Computed values

Within r2SCAN+rVV10, Ba₆Ag₂Zn (Fmmm, orthorhombic) is found to have a ρλ along the worst axis of 25.7 ×10⁻¹⁶ Ω m².
Within r2SCAN, Er₂Mo₂C₃ (C2/m, monoclinic) is found to have a ρλ along the worst axis of 45.3 ×10⁻¹⁶ Ω m².
Within r2SCAN, Ca4AuN2 (Cmcm) is found to have a ρλ along the worst axis of 174 ×10⁻¹⁶ Ω m².
Ba5PtAu2O (Cmc21) was studied in r2SCAN, where its ρλ along the worst axis equals 59.0 ×10⁻¹⁶ Ω m².
Within r2SCAN, Sr₂CaZn₄Ga₃ (P4̄m2, tetragonal) is found to have a ρλ along the worst axis of 20.1 ×10⁻¹⁶ Ω m².
Within r2SCAN, BaRh2In2 (Fddd) is found to have a ρλ along the worst axis of 221 ×10⁻¹⁶ Ω m².
Within r2SCAN, NiRu₂Rh₂ (C2/c, monoclinic) is found to have a ρλ along the worst axis of 10.8 ×10⁻¹⁶ Ω m² and a spin polarisation of the current of -27 %.
Within r2SCAN, Rh₅Al₂As (Pbam, orthorhombic) is found to have a ρλ along the worst axis of 22.1 ×10⁻¹⁶ Ω m².
LaAg₃ (P6₃/mmc, hexagonal) was studied in r2SCAN, where its ρλ along the worst axis equals 17.7 ×10⁻¹⁶ Ω m².
Within r2SCAN, double perovskite Sr₂GdIrO₆ is found to have a ρλ along the worst axis of 50.7 ×10⁻¹⁶ Ω m² and a spin polarisation of the current of 100 %.
Hf₃Se (I4̄, tetragonal) was studied in r2SCAN, where its ρλ along the worst axis equals 40.0 ×10⁻¹⁶ Ω m².
Within r2SCAN, MgSn (C2/m, monoclinic) is found to have a ρλ along the worst axis of 17.0 ×10⁻¹⁶ Ω m².